Simulation summary

[PBEsol] In3GaAl2N6 [P3m1], neutral In vacancy (site 3 of 3), 36-atom cell, from the pure elements: E_form = 6.14 eV
[PW91] PtPdTe2S2 [Pm], neutral S vacancy (next to 2 Pd and 1 Pt), 24-atom cell, from the pure elements (remark: doubtful: it includes the strain energy of another functional's geometry): E_form = 1.27 eV
[LAK] WHfCN [No. 156], neutral antisite C on the N sublattice (C_N), 36 atoms per supercell, pure elements as reference (remark: doubtful: it includes the strain energy of another functional's geometry): E_form = 1.96 eV
[MACE-MPA-0+D3(BJ) (machine-learned potential)] Al₃GaIn₂N₆ [No. 8], neutral antisite Ga on the In sublattice (Ga_In) (site 1 of 2), 36 atoms per supercell, pure elements as reference: E_form = -1.37 eV
[LDA] PdRuLa₇Te₂ [No. 8], neutral La vacancy (V_La) (site 7 of 7), 33 atoms per supercell, pure elements as reference: E_form = 2.05 eV
[PET-OMat-S (machine-learned potential)] Zn5SSe2Te2 [Cm], neutral Se-on-Te antisite (site 1 of 2), 30-atom cell, from the pure elements: E_form = -0.61 eV
[PBEsol] Ga2NP [P3m1], neutral N vacancy (site 1 of 3), 36-atom cell, from the pure elements: E_form = 2.90 eV
[vdW-DF-C09] GeBi₂Te₄, neutral antisite Bi on the Ge sublattice (Bi_Ge) in a sheet, +1% in-plane biaxial strain, 28-atom supercell, referenced to the pure elements (remark: doubtful: it includes the strain energy of another functional's geometry): E_form = 0.18 eV
[rev-vdW-DF2] Al₄CuRu [No. 166], neutral Al vacancy (V_Al) (4-fold site), 24 atoms per supercell, pure elements as reference (remark: doubtful: it includes the strain energy of another functional's geometry): E_form = 2.46 eV
[r²SCAN] AlGaAs₂ [No. 160], neutral antisite As on the Ga sublattice (As_Ga) (site 2 of 2), 32 atoms per supercell, pure elements as reference: E_form = 2.41 eV
[PET-OMAD-S (machine-learned potential)] Rb₂SbBr₆ (rubidium hexabromoantimonate(IV)) [No. 225], neutral C interstitial (Cᵢ), 36 atoms per supercell, pure elements as reference: E_form = 3.41 eV
[TPSS] P2-sodium cobalt oxide, neutral Na vacancy (V_Na), 32 atoms per supercell, pure elements as reference (remark: doubtful: it includes the strain energy of another functional's geometry): E_form = 1.84 eV
[revPBE] Ga₂PSb [No. 115], neutral Sb vacancy (V_Sb), +1% biaxial (001) strain, 32-atom supercell, elemental reference states (remark: doubtful: it includes the strain energy of another functional's geometry): E_form = 1.14 eV
[PBE] Al₂RhLi [No. 139], neutral antisite Al on the Li sublattice (Al_Li), +2% biaxial (001) strain, 32-atom supercell, elemental reference states: E_form = 0.88 eV
[PET-MAD-S 1.6 (machine-learned potential)] Ga₂CuSiN₄ [No. 187], neutral Si vacancy (V_Si), 32 atoms per supercell, pure elements as reference: E_form = 8.27 eV
[SevenNet-l3i5 (machine-learned potential)] LiGaSSe [P3m1], neutral Li vacancy, 36-atom cell, from the pure elements: E_form = 2.00 eV